{"formula": "Np3HfZr2N6", "sg": "C2/m", "xc": "r²SCAN", "Zr 4d electron count per atom (filled states)": 2.3, "mean energy of the filled zirconium 4d states measured from the Fermi level [eV]": -3.66, "N 2p electron count per atom (filled states)": 4.0, "mean energy of the filled nitrogen 2p states measured from the Fermi level [eV]": -4.38}
{"formula": "La3Mg3Pt2In", "sg": "P-62m", "xc": "r²SCAN", "La 5d electron count per atom (filled states)": 2.4, "mean energy of the filled lanthanum 5d states measured from the Fermi level [eV]": -2.15, "La 4f electron count per atom (filled states)": 0.2, "mean energy of the filled lanthanum 4f states measured from the Fermi level [eV]": -1.77, "Pt 5d electron count per atom (filled states)": 9.1, "mean energy of the filled platinum 5d states measured from the Fermi level [eV]": -3.31}
{"formula": "La3Ag3Ga2", "sg": "Cmcm", "xc": "r²SCAN", "Ga 4s electron count per atom (filled states)": 1.3, "mean energy of the filled gallium 4s states measured from the Fermi level [eV]": -6.19, "Ga 4p electron count per atom (filled states)": 2.4, "mean energy of the filled gallium 4p states measured from the Fermi level [eV]": -1.73}
{"formula": "(NH4)2NaInF6", "sg": "Fm-3m", "xc": "r²SCAN", "In 5s electron count per atom (filled states)": 0.4, "centroid of the occupied In 5s PDOS (E_VBM = 0) [eV]": -3.45, "In 5p electron count per atom (filled states)": 0.5, "centroid of the occupied In 5p PDOS (E_VBM = 0) [eV]": -1.81, "N 2p electron count per atom (filled states)": 4.2, "centroid of the occupied N 2p PDOS (E_VBM = 0) [eV]": -5.69}
{"formula": "La3Fe2C6", "sg": "P21/m", "xc": "r²SCAN", "C 2p electron count per atom (filled states)": 3.1, "mean energy of the filled carbon 2p states measured from the Fermi level [eV]": -4.87}
{"formula": "Ca2Zn6Ge3", "sg": "P-62m", "xc": "r²SCAN", "Zn 3d electron count per atom (filled states)": 10, "mean energy of the filled zinc 3d states measured from the Fermi level [eV]": -7.70, "Ge 4s electron count per atom (filled states)": 1.7, "mean energy of the filled germanium 4s states measured from the Fermi level [eV]": -8.97, "Ge 4p electron count per atom (filled states)": 4.2, "mean energy of the filled germanium 4p states measured from the Fermi level [eV]": -2.96}
{"formula": "AgZn2PuO6", "sg": "P1", "xc": "r²SCAN+U", "Ag 4d electron count per atom (filled states)": 9.4, "centroid of the occupied Ag 4d PDOS (E_VBM = 0) [eV]": -3.41, "Zn 3d electron count per atom (filled states)": 9.9, "centroid of the occupied Zn 3d PDOS (E_VBM = 0) [eV]": -5.38, "Pu 6d electron count per atom (filled states)": 1.6, "centroid of the occupied Pu 6d PDOS (E_VBM = 0) [eV]": -4.59}
{"formula": "Ti4AsTe5", "sg": "C2/m", "xc": "r²SCAN", "Ti 3d electron count per atom (filled states)": 2.9, "mean energy of the filled titanium 3d states measured from the Fermi level [eV]": -2.23, "As 4s electron count per atom (filled states)": 1.6, "mean energy of the filled arsenic 4s states measured from the Fermi level [eV]": -11.97, "As 4p electron count per atom (filled states)": 3.9, "mean energy of the filled arsenic 4p states measured from the Fermi level [eV]": -4.08}
{"formula": "C17H10ClN3O2", "sg": "P-1", "xc": "r²SCAN+rVV10", "C 2p electron count per atom (filled states)": 2.7, "centroid of the occupied C 2p PDOS (E_VBM = 0) [eV]": -5.11, "H 1s electron count per atom (filled states)": 0.7, "centroid of the occupied H 1s PDOS (E_VBM = 0) [eV]": -6.09, "O 2p electron count per atom (filled states)": 4.3, "centroid of the occupied O 2p PDOS (E_VBM = 0) [eV]": -4.55}
{"formula": "Sr4Te3I2", "sg": "C2/m", "xc": "r²SCAN+rVV10", "Te 5s electron count per atom (filled states)": 1.8, "centroid of the occupied Te 5s PDOS (E_VBM = 0) [eV]": -9.35, "Te 5p electron count per atom (filled states)": 5.4, "centroid of the occupied Te 5p PDOS (E_VBM = 0) [eV]": -0.89, "I 5p electron count per atom (filled states)": 5.7, "centroid of the occupied I 5p PDOS (E_VBM = 0) [eV]": -2.40}
{"formula": "Sr3LaCu2O8", "sg": "Amm2", "xc": "r²SCAN", "La 5d electron count per atom (filled states)": 1.2, "mean energy of the filled lanthanum 5d states measured from the Fermi level [eV]": -2.80, "La 4f electron count per atom (filled states)": 0.2, "mean energy of the filled lanthanum 4f states measured from the Fermi level [eV]": -2.03, "Cu 3d electron count per atom (filled states)": 8.9, "mean energy of the filled copper 3d states measured from the Fermi level [eV]": -3.80}
{"formula": "HfZrBi4", "sg": "I422", "xc": "r²SCAN+rVV10", "Bi 6p electron count per atom (filled states)": 3.3, "mean energy of the filled bismuth 6p states measured from the Fermi level [eV]": -2.94}